compound; symmetry; case; theory; remark; eigenvalue of A(²⁹Si) closest to zero [MHz]; intermediate-magnitude principal value of the ²⁹Si hyperfine tensor [MHz]; ²⁹Si HF tensor principal value Aii (largest in magnitude) [MHz]
Si; -; complex of zinc at a substitutional site and interstitial fluorine, charge 0, spin 1/2, about Cs symmetry, nucleus: Si with 3 Si at 2.32 to 2.34 Å and 1 Zn at 2.51 Å, with the most spin; HSE06 hybrid DFT; the isotropic part lacks core polarization; -46.2; -47.0; -180
β-Si3N4; P63/m; silicon-site manganese, charge 0, spin 3/2, about Cs symmetry, nucleus: Si with 4 N at 1.72 to 1.73 Å, 3.03 Å from the atom with the most spin; HSE06 hybrid DFT; the isotropic part lacks core polarization; -2.32; -2.81; -4.70
4H-SiC; -; silicon self-interstitial, 4H polytype, charge -1, spin 1/2, about C1 symmetry, nucleus: Si with 4 C at 1.82 to 1.91 Å and 1 Si at 2.48 Å, 2.48 Å from the atom with the most spin; HSE06 hybrid DFT; "this charge is never the stable one; the isotropic part lacks core polarization"; -20.4; -20.7; -21.3
low quartz (SiO2); -; interstitial nitrogen, charge -2, spin 1/2, about C1 symmetry, nucleus: Si with 4 O at 1.68 to 1.76 Å and 1 N at 1.73 Å, 1.73 Å from the atom with the most spin; HSE06 hybrid DFT; "this charge is never the stable one; the isotropic part lacks core polarization"; 27.0; 36.7; 39.8
sinoite (Si2N2O); -; complex of silicon-site phosphorus and interstitial hydrogen, charge +1, spin 1/2, about C1 symmetry, nucleus: Si with 1 O at 1.62 Å and 3 N at 1.72 to 1.74 Å, 2.82 Å from the atom with the most spin; HSE06 hybrid DFT; "this charge is never the stable one; the isotropic part lacks core polarization"; -1.01; -1.05; -2.69